Calculated properties

Calculations on Ag2InGaSSe3 (P1) with optPBE-vdW yield a ΔE$_{mix}$ vs. C2 Ag$_{2}$In$_{2}$SSe$_{3}$ and C2 Ag$_{2}$Ga$_{2}$SSe$_{3}$ of 0.560 meV atom⁻¹.